First-principles data

r2SCAN predicts that monoclinic RbAlBP2O9H [P21/c] has a rubidium 4p occupation number per atom of 6.0, a VBM-referenced center of mass of the occupied Rb 4p partial DOS of -8.30 eV, an aluminum 3p occupation number per atom of 0.8, a VBM-referenced center of mass of the occupied Al 3p partial DOS of -5.23 eV, a hydrogen 1s occupation number per atom of 0.3 and a VBM-referenced center of mass of the occupied H 1s partial DOS of -6.93 eV.
r²SCAN+rVV10 predicts that orthorhombic ZnAg2I3Br [Pmn21] has a volume per atom of 33.1 Å³ per atom.
r2SCAN predicts that monoclinic Mg2(PO4)(OH)·3H2O [P21/c] has a CBM effective mass of 0.49 m0.
HSE06 gives KAmS2 [R-3m] a theoretical band gap Eg of 1.40 eV.
r2SCAN gives tetragonal Sn3PdLa [I4mm] a N_5d(EF) of La in states/(eV·La atom) of 0.26, a N_4f(EF) of La in states/(eV·La atom) of 0.12, a N_4d(EF) of Pd in states/(eV·Pd atom) of 0.096, a N_5s(EF) of Sn in states/(eV·Sn atom) of 0.043 and a N_5p(EF) of Sn in states/(eV·Sn atom) of 0.18.
r2SCAN gives BaAu2ZnSn [I-4m2] a Fermi-level density of states g(EF) in the presence of SOC of 0.44 per eV per atom.
r²SCAN+U gives triclinic Cr3MgY4O12 [P-1] a theoretical band gap Eg of 0.23 eV.
r2SCAN gives hexagonal ZnIr4La [P-6m2] a ρλ product along the least favorable axis of 22.1 ×10⁻¹⁶ Ω m².
r2SCAN predicts that Pd8Al2Se [C2/m] has a N(EF) of 0.39 per eV per atom.
r²SCAN+U shifted to the HSE06 gap predicts that monoclinic MoCa2Na3O6 [C2/m] has a refractive index approximately perpendicular to (001) at a wavelength of 589 nm of 1.97, a refractive index at 589 nm for light polarized at 10° to a of 2.18 and a b-axis refractive index at 589 nm of 2.23.
r2SCAN gives tetragonal CoNb4As [P4/mcc] a reflectance at a wavelength of 450 nm of 56 %, a reflectance at a wavelength of 550 nm of 58 %, a reflectance at a wavelength of 633 nm of 59 % and a reflectance at a wavelength of 650 nm of 60 %.
r2SCAN gives tetragonal Zn9CuRu2 [P4/mmm] a mean Ru Bader volume of 17.3 Å3, a mean Cu Bader volume of 13.2 Å3 and a mean Zn Bader volume of 12.5 Å3.